Simulation summary

| Crystal | Space group | Case | Method | Remark | Result |
|---|---|---|---|---|---|
| LaYSbP | R3m | - | DFT-HSE06 | - | elastic stiffness coefficient c33 115.7 GPa; elastic stiffness coefficient c44 58.02 GPa; Voigt-Reuss-Hill Poisson ratio ν_VRH 0.244; aggregate compressional wave velocity VP 4.789 km/s; S-wave velocity of the polycrystalline material 2.788 km/s; θD from elastic constants 301.6 K |
| ZnCe3N | P4/mmm | - | DFT-PBEsol | - | elastic stiffness coefficient c33 81.39 GPa; elastic stiffness coefficient c44 46.55 GPa; Voigt-Reuss-Hill Poisson ratio ν_VRH 0.298; aggregate compressional wave velocity VP 3.861 km/s; S-wave velocity of the polycrystalline material 2.073 km/s; θD from elastic constants 252.7 K |
| SrMgZnSi2 | P42/mmc | - | DFT-r2SCAN | - | elastic stiffness coefficient c33 117.9 GPa; elastic stiffness coefficient c44 48.81 GPa; Voigt-Reuss-Hill Poisson ratio ν_VRH 0.212; aggregate compressional wave velocity VP 5.684 km/s; S-wave velocity of the polycrystalline material 3.438 km/s; θD from elastic constants 411.7 K |
| GaCuNi3Ca2Si | P3m1 | - | DFT-r2SCAN | - | elastic stiffness coefficient c33 112.1 GPa; elastic stiffness coefficient c44 18.86 GPa; Voigt-Reuss-Hill Poisson ratio ν_VRH 0.286; aggregate compressional wave velocity VP 5.130 km/s; S-wave velocity of the polycrystalline material 2.808 km/s; θD from elastic constants 359.0 K |
| LaZnGe | P63/mmc | - | rev-vdW-DF2 | - | elastic stiffness coefficient c33 105.6 GPa; elastic stiffness coefficient c44 55.47 GPa; Voigt-Reuss-Hill Poisson ratio ν_VRH 0.206; aggregate compressional wave velocity VP 4.666 km/s; S-wave velocity of the polycrystalline material 2.840 km/s; θD from elastic constants 326.4 K |
| lithium gallium disulfide (LiGaS2) | I-42d | - | DFT (LDA) | - | elastic stiffness coefficient c33 69.78 GPa; elastic stiffness coefficient c44 34.36 GPa; Voigt-Reuss-Hill Poisson ratio ν_VRH 0.307; aggregate compressional wave velocity VP 5.118 km/s; S-wave velocity of the polycrystalline material 2.701 km/s; θD from elastic constants 335.5 K |
| MoWNbSe6 | P3m1 | - | rVV10 | - | elastic stiffness coefficient c33 53.13 GPa; elastic stiffness coefficient c44 13.94 GPa; Voigt-Reuss-Hill Poisson ratio ν_VRH 0.254 |
| ZnCuAgSiTe4 | I-4 | - | DFT-r2SCAN | - | elastic stiffness coefficient c33 70.60 GPa; elastic stiffness coefficient c44 29.45 GPa; Voigt-Reuss-Hill Poisson ratio ν_VRH 0.317; aggregate compressional wave velocity VP 3.755 km/s; S-wave velocity of the polycrystalline material 1.944 km/s; θD from elastic constants 213.2 K |
| MoV3Ti2 | R-3m | - | HSEsol | - | elastic stiffness coefficient c33 347.2 GPa; elastic stiffness coefficient c44 46.30 GPa; Voigt-Reuss-Hill Poisson ratio ν_VRH 0.379; aggregate compressional wave velocity VP 6.332 km/s; S-wave velocity of the polycrystalline material 2.792 km/s; θD from elastic constants 383.6 K |
| Li2CsCl3 | P-4m2 | in the CsLi2Br3 lattice | AM05 | - | elastic stiffness coefficient c33 16.46 GPa; elastic stiffness coefficient c44 5.62 GPa; Voigt-Reuss-Hill Poisson ratio ν_VRH 0.222; aggregate compressional wave velocity VP 2.728 km/s; S-wave velocity of the polycrystalline material 1.631 km/s; θD from elastic constants 171.2 K |
| Ni2CeMgP2 | P-3m1 | - | DFT-r2SCAN | - | elastic stiffness coefficient c33 87.42 GPa; elastic stiffness coefficient c44 56.05 GPa; Voigt-Reuss-Hill Poisson ratio ν_VRH 0.284; aggregate compressional wave velocity VP 5.333 km/s; S-wave velocity of the polycrystalline material 2.927 km/s; θD from elastic constants 389.0 K |
| Al4Ga3PdCa2 | P-4m2 | - | DFT-HSE06 | - | elastic stiffness coefficient c33 133.6 GPa; elastic stiffness coefficient c44 29.91 GPa; Voigt-Reuss-Hill Poisson ratio ν_VRH 0.311; aggregate compressional wave velocity VP 5.060 km/s; S-wave velocity of the polycrystalline material 2.651 km/s; θD from elastic constants 327.0 K |
| CdAuLaAs2 | P3m1 | - | DFT-r2SCAN | - | elastic stiffness coefficient c33 70.33 GPa; elastic stiffness coefficient c44 1.81 GPa; Voigt-Reuss-Hill Poisson ratio ν_VRH 0.363 |
| Cu3Se2 | R32 | - | DFT-PBEsol | - | elastic stiffness coefficient c33 109.7 GPa; elastic stiffness coefficient c44 20.71 GPa; Voigt-Reuss-Hill Poisson ratio ν_VRH 0.377; aggregate compressional wave velocity VP 4.027 km/s; S-wave velocity of the polycrystalline material 1.791 km/s; θD from elastic constants 237.9 K |
| Zn3Ga2RuLu3 | P-62m | - | DFT-r2SCAN | doubtful | elastic stiffness coefficient c33 113.6 GPa; Voigt-Reuss-Hill Poisson ratio ν_VRH 0.314; S-wave velocity of the polycrystalline material 2.010 km/s; θD from elastic constants 252.9 K |
| PtCo2W | P4/mmm | - | AM05 | - | elastic stiffness coefficient c33 400.3 GPa; elastic stiffness coefficient c44 203.2 GPa; Voigt-Reuss-Hill Poisson ratio ν_VRH 0.288; aggregate compressional wave velocity VP 5.561 km/s; S-wave velocity of the polycrystalline material 3.036 km/s; θD from elastic constants 434.7 K |